Calculated properties

* YRu2SiP in I4mm: DFT (PBEsol) theoretical band gap 0.0 eV
* Mg3Cd3S4Te2 in P3m1: r2SCAN meta-GGA formation energy -1.0 eV per atom
* MgSc4Zr in P4/mmm: r2SCAN meta-GGA density of states within about 0.2 eV of the Fermi level 1.389 states/eV per atom, Drude plasma energy (mean over directions) 3.124 eV, Drude plasma energy (in the basal plane) 3.500 eV, Drude plasma energy (along c) 2.185 eV, resistivity times mean free path, ρλ (mean over directions) 13.98 10⁻¹⁶ Ω m², resistivity times mean free path, ρλ (in the basal plane) 11.32 10⁻¹⁶ Ω m²
* In3Al2P3Sb2 in R3m: r2SCAN meta-GGA (remark: without LO-TO splitting) highest zone-center phonon 429 cm⁻¹
* MgCu2Ga in P4/mmm, under +1.2% shear between [100] and [001]: SevenNet-l3i5 (machine-learned potential) (remark: doubtful: it relaxed to a cell whose proportions differ from the given one's by over 8%; without LO-TO splitting) highest zone-center phonon 296 cm⁻¹
* Na2N3Br in P4/mbm: revTPSS (remark: doubtful) hole mass (harmonic mean over directions) 1.333 m_e
* CsNaPtH2 in R3m: r2SCAN meta-GGA (remark: doubtful: two programs disagree under PBEsol) hole mass (harmonic mean over directions) 5.211 m_e
* AlB2-type yttrium diboride: r2SCAN meta-GGA lattice constant a 3.300 Å, lattice constant c 3.864 Å, density 5.037 g/cm³, mean distance to the nearest neighbour 2.174 Å, mean distance from Y to its 12 nearest neighbours 2.713 Å; vs measured: a = 3.298 Å (AlB2 type), density = 5.05 g/cm³ (AlB2 type, calculated from the unit cell)
* Mg2ZnS2Te in Cmc21: HSE06 hybrid DFT volume 25 Å³ per atom
* CaTaNO2 in P4mm: SCAN electron effective mass 0.61 electron masses
* Cd2AsCl in I-42d: PET-OMAD-S (machine-learned potential) (remark: without LO-TO splitting) highest zone-center phonon 246 cm⁻¹
* SrCoF6 in R-3m, +2.25% axial strain in the [1-100] direction: r2SCAN meta-GGA (remark: without LO-TO splitting) highest zone-center phonon 582 cm⁻¹
* YPd2Al3 in P6/mmm, keeping the YCu2Al3 lattice: HSEsol density of states within about 0.2 eV of the Fermi level 0.348 states/eV per atom
* ZrVN2 in P-6: HISS density of states within about 0.4 eV of the Fermi level 0.306 states/eV per atom
* Pt2SOTe2 in Cm: rVV10 density of states within about 0.4 eV of the Fermi level 0.304 states/eV per atom, highest zone-centre vibration of the computed cell 294.6 cm⁻¹
* Y3LuB4 in Cm: HSE06 hybrid DFT volume 18 Å³ per atom
* CuIn4AlS8 in P-42m: HISS+SOC volume 24 Å³ per atom
* Ag2Ga2SeTe3 in C2: HISS electron effective mass 0.12 electron masses
* PtS2 in R-3m: evGW0@r²SCAN theoretical smallest direct gap 1.613 eV
* BaHBrCl in Pm: DFT (PBEsol) (remark: without LO-TO splitting) highest zone-center phonon 4128 cm⁻¹
* Ba2SrV2O8 in R-3m: DFT (PBEsol) mean electronic relative permittivity 3.998, long-wavelength refractive index (mean over directions) 1.999, birefringence (extraordinary less ordinary index) 0.029
* HgGa4Sb4S in R3m: DFT (PBEsol) density 5.936 g/cm³, mean distance to the nearest neighbour 2.570 Å, lattice constant a 4.302 Å, lattice constant c 52.29 Å, mean distance from the Ga site to its 4 nearest neighbours 2.616 Å
* Zr4CdGa in I422, -2% axial strain in the [110] direction: rev-vdW-DF2 theoretical band gap 0.0 eV
* KRbAuBr3Cl in Pm: DFT (PBEsol) density of states within about 0.4 eV of the Fermi level 0.300 states/eV per atom, shear modulus (Hill average) 6.70 GPa, Young's modulus (Hill average) 16.98 GPa, highest zone-centre vibration of the computed cell 239.0 cm⁻¹, energy of mixing from Rb2AuBr3Cl and K2AuBr3Cl in the Amm2 structure 0.574 meV/atom, Poisson's ratio (Hill average) 0.267
* Mg3Ti2 in R-3m, keeping the Mg3Hf2 lattice: TM theoretical band gap 0.0 eV
* NbNiPd in I4mm: r2SCAN meta-GGA volume 14 Å³ per atom
* Hf2NbRh6Zn3 in Immm, -2.25% uniaxial deformation along [010], cell otherwise fixed: DFT (PBEsol) density of states within about 0.4 eV of the Fermi level 0.432 states/eV per atom, energy relative to the unstrained cell 6.119 meV/atom, uniaxial stress, positive in tension -6.229 GPa
* Sn2Pb2CGe3 in Pmm2: PET-OMat-S (machine-learned potential) formation energy 0.5 eV per atom
* BeHg3TeS3 in R3m: DFT (PBEsol) volume 24 Å³ per atom
* YCoH6 in R-3m: DFT (PBEsol) formation energy -0.4 eV per atom
* Mg2Ti4CN in P-3m1: HSE12s density of states within about 0.2 eV of the Fermi level 0.452 states/eV per atom
* NaLi3Be2S4 in Cm, at 4 GPa: PET-OMAD-S (machine-learned potential) (remark: without LO-TO splitting) highest zone-center phonon 634 cm⁻¹